Calculated properties

compound; space group; case; theory; remark; result; measured
Zn3Al3Sb2AsSe3; Cm; -; HSE06 hybrid DFT; -; volume 25.2 Å³ per atom; -
RhPd; P4/mmm; -; r2SCAN meta-GGA; -; "density 12.15 g/cm³; mean distance to the nearest neighbour 2.719 Å; lattice constant a 2.735 Å; lattice constant c 3.822 Å; mean distance from the Pd site to its 12 nearest neighbours 2.724 Å"; -
CuScS2; I-42d; [001], [110] shear strain component = +3.38%; DFT (PBEsol); -; static dielectric constant 11.6; -
Cd6SeS3Te2; C2; -; Stillinger-Weber (force field); -; bulk modulus 51 GPa; -
TlInCd2F4Cl2; I4mm; at a pressure of 4 GPa; r²SCAN+SOC; -; volume 19.5 Å³ per atom; -
PbAt2; P63mc; -; DFT-LDA; -; electron effective mass 0.17 electron masses; -
Na2CuAg3Cl6; C2; (100) plane strained biaxially by -1.2%; DFT (PBEsol); doubtful; "mean electronic relative permittivity 3.577; long-wavelength refractive index (mean over directions) 1.891"; -
RuRh2Pt; I-4m2; -; DFT (PBEsol); -; volume 13.8 Å³ per atom; -
TaW2MoN4; Pmm2; -; vdW-DF2; -; volume 11.2 Å³ per atom; -
PdNi2Al; P4/mmm; under uniaxial strain of -0.5% in the [001] direction; PBEsol+DMFT; -; theoretical band gap 0.00 eV; -
Ta2HfVN4; P4mm; on the lattice of Ta2NbVN4; PBEsol+DMFT; -; "largest lasting moment of a d shell in the paramagnet 0.802 μB; largest instantaneous moment of a d shell 1.881 μB; mass enhancement of the quasiparticles 1.667"; -
ZnIn4Sb4S; R3m; -; DFT (PBEsol); -; formation energy -0.11 eV per atom; -
Sr2CdO3; Imm2; (001) plane strained biaxially by +1.6%; SevenNet-l3i5 (machine-learned potential); -; "energy relative to the unstrained cell 4.289 meV/atom; mean in-plane stress, positive in tension 2.562 GPa"; -
TaB; Cmcm; +0.75% uniaxial strain along [001]; DFT-LDA; -; theoretical band gap 0.00 eV; unstrained TaB (Cmcm): band gap = 0 eV (a metal, no gap)
Al2B4N5Sb; R3; -; DFT (PBEsol); -; theoretical smallest direct gap 2.524 eV; -
MgInBr2Cl; P4/mmm; -; SevenNet-0 (machine-learned potential); -; volume 28.6 Å³ per atom; -